1. the gas-phase dissociation ZrH(NHMe)3 → Zr(NHMe)3 + H: B2GP-PLYP-D3(BJ)//ωB97X-D3(BJ) (remark: not checked against measurements) ΔE_diss(0 K) 3.13 eV
2. amorphous Al2O3 with 7.2 OH per nm², reaction Mo(cht)(CO)3 → Mo(cht)(CO)2* + CO (Mo(cht)(CO)3 = tricarbonyl(cycloheptatriene)molybdenum) at a full inhibitor layer of aniline (bound by aniline + OH* → C6H6N* + H2O; 4.5 per nm²), 1.11 nm² cell, gas at 10 Pa: transition-state theory on HSE06-D3(BJ)//r2SCAN+rVV10 (remark: not checked against measurements; a structure isn't fully relaxed; from a constrained structure, not a true saddle; one patch of a glass that a learned potential made; other bonds change too; the slab has a lower form; with estimated vibrations) log10[k(250 °C)/s⁻¹] for the adsorbed precursor state reacting -70.2
3. interfacial O at coincident Ru(0001)/TiN(001), 1 solute per 1.01 nm², 16:11 surface unit cell match, twist angle 4.3°, TiN strain 3.1% and -0.2%: RPBE (remark: not checked against measurements; an idealized interface, with no sites tried inside the TiN) E_seg at the most stable segregation site, relative to an interstitial site in bulk Ru (negative if bound) -2.22 eV
4. aqueous conversion of [Ti(C2H4NO2)(OH)3(H2O)] (distorted octahedral, singlet, ligand bound by 1 O on N and 1 carbonyl O, protonated at amide N) to [Ti(C2H4NO2)(OH)3] (trigonal bipyramidal, singlet, ligand bound by 1 O on N and 1 carbonyl O, protonated at amide N), balanced by liquid water; ligand, in any protonation state: acetohydroxamate: r2SCAN-D4/SMD//B3LYP-D4 with no outer waters (remark: not checked against measurements) standard-state Gibbs free energy change (25 °C) -0.8 kJ/mol
5. cubic boron monoarsenide, chromium incorporated on the boron sublattice, q = +1, 2 unpaired spins: HSE06 (partly with r2SCAN force constants) + T-matrix (remark: not checked against measurements; leaves out scattering by the defect's spin or reorientation; from a small supercell, whose images affect the defect strongly) phonon-scattering resonance frequency f_res 2.7 THz
6. amorphous MoO3 with 4.1 OH/nm² (model of the native oxide on Mo), reaction Mo(cht)(CO)3 → Mo(cht)(CO)2* + CO (Mo(cht)(CO)3 = tricarbonyl(cycloheptatriene)molybdenum), at a gas pressure of 10 Pa, in a 1.46 nm² simulation cell: transition-state theory on r2SCAN+rVV10 (remark: this method missed its lab check on sticking probabilities; an electron probably moves on adsorption; an upper limit; from a constrained structure, not a true saddle; one patch of a glass that a learned potential made; with estimated vibrations) log10 of net reaction events per site per second at 150 °C, disregarding competing reactions 3.3, log10 of net reaction events per site per second at 250 °C, disregarding competing reactions 2.7, log10 of net reaction events per site per second at 350 °C, disregarding competing reactions 2.2, log10 of net reaction events per site per second at 450 °C, disregarding competing reactions 1.7
7. elementary step cyclo[CH2CH2CH2CHCH]* → cyclo[CH2CH2CHCHCH]* + H* on the Ir(211) surface: optB88-vdW//rev-vdW-DF2 (remark: not checked against measurements) reaction energy for separately adsorbed reactants and products -0.63 eV
8. pristine cobalt (0001) substrate, surface Co atom (bonded to 9 Co, and to Cl of the adsorbate; 0.1 Å above the adsorbate-free surface's top heavy atom; one of 5 alike) beside the adsorbed product of the step MoO2Cl* → MoO2* + Cl* (earlier: MoO2Cl2 dissociates at its bond to Cl), coverage 1.19 × 10¹⁴ cm⁻²: PBEsol ΔSCF on r2SCAN+rVV10 geometries (remark: its lab check passed, but had no case like this; the product may have lower forms; about the mean of a spin-split line) Co 2p3/2 core-level shift with respect to the substrate line -0.19 eV